Calculated properties

[PBE0-D3(BJ)//ωB97X-D3(BJ)] gas-phase dissociative ionization e⁻ + ScH(iPr)2 → Sc(iPr)2 + H⁺ + 2 e⁻ (remark: not checked against measurements): thermochemical threshold Eth(0 K) = 16.78 eV
[r2SCAN-D4//ωB97X-D3(BJ)] gas-phase dissociative attachment of an electron to Fe(OAc)3 (ionic fragment: rearranged Fe(OAc)2⁻, neutral fragment: OAc) (remark: not checked against measurements): thermochemical threshold Eth(0 K) = 2.19 eV
[r2SCAN-D4//ωB97X-D3(BJ)] the gas-phase dissociative ionization e⁻ + LaCl2(NEt2) → LaCl2 + NEt2⁺ (rearranged) + 2 e⁻ (remark: not checked against measurements): thermochemical threshold Eth(0 K) = 8.74 eV
[PBE0-D3(BJ)//ωB97X-D3(BJ)] gas-phase dissociative electron attachment e⁻ + CrCp(CO)2(NO) → CrCp(CO)2⁻ + NO (remark: not checked against measurements; the double hybrid and the other functionals disagree; a ground state's spin is unsure): thermochemical threshold Eth(0 K) = 1.38 eV
[CCSD(T)//ωB97X-D3(BJ)] gas-phase dissociative electron attachment e⁻ + SnCl2(NEtMe) → SnCl(NEtMe) + Cl⁻ (remark: not checked against measurements): thermochemical threshold Eth(0 K) = -1.42 eV
[r2SCAN-D4//ωB97X-D3(BJ)] Cl atom elimination from TeCl(NiPr2) upon gas-phase electron capture to leave the Te(NiPr2)⁻ anion (remark: not checked against measurements): thermochemical threshold Eth(0 K) = 1.33 eV
[B2GP-PLYP-D3(BJ)//ωB97X-D3(BJ)] gas-phase dissociative ionization e⁻ + MoCl2(NCMe)2 → MoCl(NCMe)2 + Cl⁺ + 2 e⁻, NCMe: acetonitrile (remark: not checked against measurements): thermochemical threshold Eth(0 K) = 15.71 eV
[CCSD(T)//ωB97X-D3(BJ)] gas-phase dissociative electron attachment e⁻ + Fe(C4H6)(CO) → Fe(CO)⁻ + 1,3-C4H6, ligand: butadiene (remark: not checked against measurements; some of this molecule's thresholds have a large triples correction): thermochemical threshold Eth(0 K) = 1.42 eV